1. Ba5Al5Sn (space group P-6m2), r2SCAN structure: HSE06 + Boltzmann transport with a constant mean free path (remark: not checked against measurements) transverse orbital magnetoresistance ratio averaged over three axes for field times mean free path of 100 T nm 0.99 %, transverse orbital magnetoresistance ratio averaged over three axes for field times mean free path of 1000 T nm 28 %, orbital LMR at B × MFP = 100 T nm (mean of three axes) 0.17 %, orbital LMR at B × MFP = 1000 T nm (mean of three axes) 2.7 %
2. (2×1)-reconstructed Si₀.₅Ge₀.₅(100) with each dimer atom capped by one H, reaction Si-H* + SiH4 → Si-SiH3* + H2, 1.22 nm² of surface per supercell: r2SCAN+rVV10 (remark: this method missed its lab check on barriers; one random arrangement of the alloy; other bonds change too) barrier height measured from the adsorbed state 2.30 eV, TS energy relative to separated reactants 2.10 eV
3. Nb3Ir (space group Pm-3n), r2SCAN structure: LAK resistivity–mean free path product, constant-λ approximation 15.2 ×10⁻¹⁶ Ω m²
4. wet-etch step in which H₂SO₄ in water breaks the Si-O bond of the SiO₂ cluster model Si(OH)₃-OSiH₃, explicit solvation by 3 extra waters, 1 molar etchant in preassociated form, associative channel: ωB97M-V/C-PCM//B3LYP-D4 (remark: this method missed its lab check; the change with temperature is unreliable) lg(k/s⁻¹) per bond from Eyring theory at 80 °C and c(preassociated etchant) = 1 mol/L 1.6, lg(k/s⁻¹) per bond from Eyring theory at 160 °C and c(preassociated etchant) = 1 mol/L 1.8
5. 1T-hafnium disulphide (space group P3̄m1), tantalum interstitial: r2SCAN+rVV10 with HSE06 band edges (remark: a lower state may be missing) no-phonon line energy for hole trapping by the defect in charge state +2 1.09 eV
6. bare Ru(0001), reaction TiCl3* → TiCl2* + Cl* (further dissociation; following TiCl4 → TiCl3* + Cl*; the grafted Ti is bonded to three Ru of the surface), 1.01 nm² cell: r2SCAN+rVV10 (remark: the saddle covers only a later part of the step) ΔE_ZPE for the forward barrier, measured from the beginning of the path -0.01 eV
7. InF₃(011̄2), ligand transfer F* + SiCl2(CH3)2 → Cl* + SiFCl(CH3)2, which hands Cl to a top In atom (originally bonded to 6 F), periodic surface cell, 1.17 nm² in area: r2SCAN+rVV10 Bader charge on the reacting F atom in the transition state -0.86 e, Bader charge on the reacting Si atom in the transition state 2.96 e, Bader charge on the reacting Cl atom in the transition state -0.61 e
8. adsorbed OH on the Si-terminated (111) surface of CoSi₂ at a preadsorbed Si coverage of 16.1 atoms nm⁻², slab area 1.12 × 10⁻¹⁴ cm² per cell: optB88-vdW//rev-vdW-DF2 (remark: the same calculation in rev-vdW-DF2 missed its lab check on clean surfaces) formation energy referenced to gas-phase H₂O and H₂ -1.13 eV, E_ads − E_ads(clean surface), positive if weaker -0.37 eV